{"compound": "LiLa2FeO6", "space_group": "R-3, rhombohedral", "method": "r2SCAN+U", "shear modulus of elasticity [GPa]": 65, "elastic modulus (E) [GPa]": 168}
{"compound": "Cr2IrPt", "space_group": "Cmcm", "method": "r²SCAN", "shear modulus of elasticity [GPa]": 113, "elastic modulus (E) [GPa]": 287}
{"compound": "HfSi5N8", "space_group": "C2/m", "method": "r²SCAN", "shear modulus of elasticity [GPa]": 107, "elastic modulus (E) [GPa]": 279}
{"compound": "In4Se3", "space_group": "Pnnm", "method": "r2SCAN+rVV10", "ΔH_f [eV per atom]": -0.6}